DFT results

r²SCAN run on AlAuPd (space group Cmcm), 197Au nuclear gamma resonance (NGR) spectrum finished: Au Mössbauer ΔEQ = -0.54 mm/s, gold electric field gradient (Vzz) = -5.08 ×10²¹ V/m², (Vxx − Vyy)/Vzz at the Au site = 0.22
r²SCAN run on InPd2RhBa8 (space group P2/m) finished: rhodium electric field gradient (Vzz) = -1.47 ×10²¹ V/m², (Vxx − Vyy)/Vzz at the Rh site = 0.90, palladium electric field gradient (Vzz) = -3.06 ×10²¹ V/m², (Vxx − Vyy)/Vzz at the Pd site = 0.43, magnitude of e²qQ/h at the Pd site = 48.8 MHz, position of the highest-frequency peak in the palladium NQR spectrum = 14.1 MHz
r²SCAN run on SiO2 (silicon dioxide) (space group C222) finished: dimensionless Fröhlich hole–phonon coupling constant = 10.7
r²SCAN run on Ba6Ge2N (space group P21/c) finished: E_hull = 0.0 meV per atom, cohesive energy per atom = 3.38 eV atom⁻¹, crystal density = 4.80 g/cm³
r²SCAN+rVV10 run on Ba2Ni2Zn (space group C2/m) finished: (ρλ)_max (worst transport axis) = 53.8 ×10⁻¹⁶ Ω m²
r²SCAN+rVV10 run on Au3Cs8Br4 (space group C2/m) finished: ΔHf = -1.2 eV atom⁻¹
r²SCAN with HSE06 band edges run on m-zirconium dioxide, interstitial W (W_i) (remark: further charges may be stable) finished: (6+/5+) thermodynamic transition level above the valence band edge = 1.30 eV, (6+/5+) thermodynamic transition level below the conduction band edge = 3.90 eV, (5+/4+) thermodynamic transition level above the valence band edge = 2.05 eV, (5+/4+) thermodynamic transition level below the conduction band edge = 3.16 eV, (4+/3+) thermodynamic transition level above the valence band edge = 2.61 eV, (4+/3+) thermodynamic transition level below the conduction band edge = 2.60 eV
r²SCAN+rVV10 run on AuTlSe (space group Pmma), 197Au nuclear gamma resonance (NGR) spectrum finished: Au Mössbauer ΔEQ = -4.78 mm/s, gold electric field gradient (Vzz) = -45.0 ×10²¹ V/m², (Vxx − Vyy)/Vzz at the Au site = 0.05
HSE run on Sn2BeMgAs4 (space group I-4), interstitial H (H_i) finished: (+/−) thermodynamic transition level above the valence band edge = 0.92 eV, (+/−) thermodynamic transition level below the conduction band edge = 0.35 eV
a dielectric-dependent hybrid + spin-orbit coupling run on BaTiO3/LaAlxLu1−xO3 (x = 0.75) on SrTiO3(001) finished: valence band lineup (BaTiO3 measured from LaAl0.75Lu0.25O3) = 0.161 eV
r²SCAN+rVV10 run on In2ZnSeS3 (space group P1) finished: rms vibrational amplitude of Zn in the a direction at 298 K = 0.115 Å, b-axis RMS displacement of Zn at 298 K = 0.117 Å, root-mean-square displacement of zinc along the c axis at 298 K = 0.117 Å, rms vibrational amplitude of In in the a direction at 298 K = 0.115 Å, b-axis RMS displacement of In at 298 K = 0.114 Å, root-mean-square displacement of indium along the c axis at 298 K = 0.109 Å
r²SCAN run on AuAg3La4 (space group P4/mmm), 197Au nuclear gamma resonance (NGR) spectrum finished: Au Mössbauer ΔEQ = -0.32 mm/s, gold electric field gradient (Vzz) = -3.02 ×10²¹ V/m², (Vxx − Vyy)/Vzz at the Au site = 0.00
r²SCAN with HSE06 band edges run on BaSiN2 (space group Cmce), interstitial Ba (Ba_i) (remark: further charges may be stable) finished: (2+/+) thermodynamic transition level above the valence band edge = 2.63 eV, (2+/+) thermodynamic transition level below the conduction band edge = 1.49 eV, (+/0) thermodynamic transition level above the valence band edge = 3.10 eV, (+/0) thermodynamic transition level below the conduction band edge = 1.02 eV
r²SCAN run on AuMgSc2 (space group P4/mmm) finished: gold electric field gradient (Vzz) = -14.5 ×10²¹ V/m², (Vxx − Vyy)/Vzz at the Au site = 0.00, magnitude of e²qQ/h at the Au site = 191 MHz, position of the highest-frequency peak in the gold NQR spectrum = 95.6 MHz
r²SCAN run on ullmannite-type IrSbSe finished: Kurtz–Perry effective second-harmonic generation coefficient dKP = 1.88 pm/V, maximum SHG coefficient d for parallel pump and harmonic polarizations = 2.57 pm/V, Miller's ratio = 0.001 pm/V
r²SCAN with HSE06 band edges run on NaVO2F2 (space group P21), F on O's site, site 2a at 0.41 0.51 0.86, in the growth that favours it most (remark: further charges may be stable; Its formation energy is below zero at every Fermi level, so either the crystal takes up this defect in bulk, or a competing phase that would limit it isn't listed) finished: E_form (EF at midgap) = -1.11 eV
r²SCAN + spin-orbit coupling run on Ni2Pd5Au5 (space group C2/m) finished: Ni orbital moment for magnetization along [403] = 0.075 μ_B
r²SCAN + spin-orbit coupling run on Co7Cr (space group P-6m2) finished: magnetocrystalline anisotropy K = -0.27 MJ/m³, E_MCA = -0.018 meV per magnetic atom
HSE06 + spin-orbit coupling run on LuAlO3 (LuAP) (space group Imma), holes finished: Seebeck coefficient at 600 K and a carrier concentration of 1e+18 cm⁻³ = 716 μV/K, Seebeck coefficient at 600 K and a carrier concentration of 1e+19 cm⁻³ = 519 μV/K, Seebeck coefficient at 600 K and a carrier concentration of 1e+20 cm⁻³ = 325 μV/K, Seebeck coefficient at 600 K and a carrier concentration of 1e+21 cm⁻³ = 159 μV/K
r²SCAN run on Ga2IrRhBa (space group I-4m2), 193Ir nuclear gamma resonance (NGR) spectrum finished: Ir Mössbauer ΔEQ = 3.77 mm/s, iridium electric field gradient (Vzz) = 24.5 ×10²¹ V/m², (Vxx − Vyy)/Vzz at the Ir site = 0.00
r²SCAN + spin-orbit coupling run on Y3Mn4Ge4 (space group Immm) finished: orbital magnetic moment of manganese with spins along c = 0.012 μ_B, m_orb(Mn) for M ∥ b = 0.010 μ_B
r²SCAN+rVV10 run on C10H10AuN2S8 (space group P-1), 197Au nuclear gamma resonance (NGR) spectrum finished: Au Mössbauer ΔEQ = 1.66 mm/s, gold electric field gradient (Vzz) = 14.9 ×10²¹ V/m², (Vxx − Vyy)/Vzz at the Au site = 0.55
r²SCAN run on Sr3Ir2O7 (space group I4/mmm) finished: absolute local spin moment on Ir including SOC = 0.24 μ_B
r²SCAN run on SnLa2O2S3 (space group Pnma) finished: polaron mass for holes = 1.9 m_e
r²SCAN+rVV10 and r²SCAN run on Ba2GeS5 (space group Cm) finished: polaron mass for holes = 3.0 m_e
r²SCAN+rVV10 run on P21/m TaSe3(10-1) on P-62m TaN(11-20) (remark: this method missed its lab check) finished: closest atomic contact across the interface = 3.08 Å, V_CPD = 0.10 eV
r²SCAN run on Cd4AuRhLa2 (space group Amm2), 197Au nuclear gamma resonance (NGR) spectrum finished: Au Mössbauer ΔEQ = 3.76 mm/s, gold electric field gradient (Vzz) = 34.3 ×10²¹ V/m², (Vxx − Vyy)/Vzz at the Au site = 0.45
r²SCAN+U run on CoNiAg2F7 (space group Imma) finished: electron effective mass along the c axis = 4.1 m_e, conduction-band effective mass along b = 12 m_e, electron effective mass along a = 32 m_e
r²SCAN+rVV10 run on Cmm2 V2MoO8(010) on F-43m GaAs(110) finished: interface dipole potential = 2.02 eV
r²SCAN + spin-orbit coupling run on Nb3CrSe6 (space group P6322) finished: magnetocrystalline anisotropy K = -0.43 MJ/m³, E_MCA = -0.54 meV per magnetic atom
r²SCAN + spin-orbit coupling run on NbSeCl3 (space group P2/c) (remark: The undoped crystal's own electrons and holes change the coefficient by 10 μV/K or more up to 10¹⁹ per cm³ at 900 K, and the second set's often at heavier doping and lower temperature too. Those values hang on the gap, and on giving electrons and holes the same relaxation time. r2SCAN usually makes a gap too narrow. HSE06 gives these bands a gap of 1.81 eV) finished: intrinsic Seebeck coefficient along the direction of highest electrical conductivity at 600 K = -330 μV/K, intrinsic Seebeck coefficient along the direction of highest electrical conductivity at 900 K = -250 μV/K
r²SCANh run on normal spinel ZFO finished: computed energy band gap = 2.3 eV; vs measured: band gap 1.9 eV (approximate value)